First-principles data

## PtPdNi3 (C2/m), Au substituting for Pd, 1 in 6
DFT (r2SCAN) results
density of states within about 0.4 eV of the Fermi level: 0.979 states/eV per atom
spin polarisation near the Fermi level: -65.16 %
net spin moment of the cell: 18.04 μB
largest spin moment on one atom: 0.948 μB

## LaRuNAs (P4/nmm), neutral interstitial La, 32-atom supercell
DFT (PBEsol) results
density of states within about 0.4 eV of the Fermi level: 0.337 states/eV per atom

## A15 V3Ir (Pm-3n), Sb on the vanadium site, 1/24 substitution
r2SCAN+D3(BJ)+SOC results
density of states within about 0.4 eV of the Fermi level: 0.730 states/eV per atom

## NbMo6 (C2/m)
v2-sregTM results
density of states within about 0.4 eV of the Fermi level: 0.563 states/eV per atom

## SrPdAgGe2 (I-4m2), Ga on the Ge site, 1/10 substitution
HSE12s results
density of states within about 0.4 eV of the Fermi level: 0.370 states/eV per atom

## InNiSb (F-43m), neutral In vacancy, 24-atom supercell
DFT (r2SCAN) results
remark: doubtful
density of states within about 0.4 eV of the Fermi level: 0.395 states/eV per atom

## Y2CSe (P63/mmc), N on the C site, 1/8 substitution
DFT (PBEsol) results
density of states within about 0.4 eV of the Fermi level: 0.154 states/eV per atom

## BaPt2Al2 (I4/mmm), Pd on the Pt site, x_Pd = 10%
hybrid DFT (HSE06) results
density of states within about 0.4 eV of the Fermi level: 0.387 states/eV per atom

## Ti4Mo5 (I4/mmm)
DFT (r2SCAN) results
density of states within about 0.4 eV of the Fermi level: 1.087 states/eV per atom

## TaMoIr2Co4 (Amm2), neutral Ir vacancy, 32-atom supercell
DFT-LDA results
density of states within about 0.4 eV of the Fermi level: 0.979 states/eV per atom
spin polarisation near the Fermi level: -2.75 %
net spin moment of the cell: 1.325 μB
largest spin moment on one atom: 0.293 μB

## SrPt4B (P6/mmm), Pd substituting for Pt (6-fold site), 1 in 24
hybrid DFT (HSE06) results
density of states within about 0.4 eV of the Fermi level: 0.361 states/eV per atom

## NbW5Mo2 (C2/m)
GAM results
density of states within about 0.4 eV of the Fermi level: 0.417 states/eV per atom

## Ti4AuGa3 (P4/mmm)
DFT (r2SCAN) results
density of states within about 0.4 eV of the Fermi level: 0.741 states/eV per atom

## Mo3VS6Se2 (Imm2), Te substituting for Se, 1 in 4
HSE06+D3(BJ) results
remark: doubtful
density of states within about 0.4 eV of the Fermi level: 0.182 states/eV per atom

## Ti10Ga3As3 (P-62m), neutral Ti vacancy (next to 3 As, 3 Ga and 2 Ti), 48-atom supercell
hybrid DFT (HSE06) results
density of states within about 0.4 eV of the Fermi level: 0.467 states/eV per atom

## SrAuIn (Pnma)
TASK results
density of states within about 0.4 eV of the Fermi level: 0.400 states/eV per atom

## Ti2NiPd3Si2Ge2 (C2)
DFT (PBEsol) results
density of states within about 0.4 eV of the Fermi level: 0.625 states/eV per atom
energy of mixing from TiNi2SiGe and TiPd2SiGe in the I4mm structure: 8.734 meV/atom

## LuLaO2 (R-3m), neutral O vacancy, 28-atom cell
DFT (PBEsol) results
density of states within about 0.4 eV of the Fermi level: 0.320 states/eV per atom

## TaIr2Cu (P4/mmm), Hf on the Ta site, 1/8 substitution
DFT (PBEsol) results
density of states within about 0.4 eV of the Fermi level: 0.277 states/eV per atom

## RuPtAl4 (R-3m), neutral antisite Ru on the Al sublattice (4-fold site), 24-atom supercell
MS2 results
density of states within about 0.4 eV of the Fermi level: 0.520 states/eV per atom

## Ru5CoAl6 (P4/mmm), neutral Ru vacancy (site 2 of 3), 24-atom supercell
DFT (r2SCAN) results
density of states within about 0.4 eV of the Fermi level: 0.665 states/eV per atom

## Mg3Y3IrAgCu (P3), neutral antisite Mg on the Y sublattice, 27-atom supercell
HISS results
density of states within about 0.4 eV of the Fermi level: 0.558 states/eV per atom

## AuCu5 (P-62m)
AM05 results
density of states within about 0.4 eV of the Fermi level: 0.312 states/eV per atom

## Zr2TiMoSe8 (C2/m)
DFT-LDA results
density of states within about 0.4 eV of the Fermi level: 0.541 states/eV per atom

## MgLa4Co (F-43m), Fe on the Co site, 1/4 substitution
vdW-DF2 results
density of states within about 0.4 eV of the Fermi level: 1.199 states/eV per atom

## TiAl3Cu (Cm)
GAM results
density of states within about 0.4 eV of the Fermi level: 0.645 states/eV per atom

## Ti2NbCN2 (I4/mmm), neutral C vacancy, 30-atom supercell
hybrid DFT (HSE06) results
density of states within about 0.4 eV of the Fermi level: 0.315 states/eV per atom

## MgYSc4Se8 (R3m), neutral Se vacancy (next to 4 Sc), 28-atom supercell
LAK results
density of states within about 0.4 eV of the Fermi level: 0.601 states/eV per atom

## ScZr2NbC4 (Imma)
DFT (r2SCAN) results
density of states within about 0.4 eV of the Fermi level: 0.167 states/eV per atom

## La8FeGa2 (P-1)
TM results
density of states within about 0.4 eV of the Fermi level: 0.995 states/eV per atom

## La2Ni4AuSb3 (P-4m2)
hybrid DFT (HSE06) results
density of states within about 0.4 eV of the Fermi level: 0.354 states/eV per atom

## Ca3Mg2Ga4 (C2/m), neutral Ga vacancy (3-fold site), 27-atom supercell
HISS results
density of states within about 0.4 eV of the Fermi level: 0.362 states/eV per atom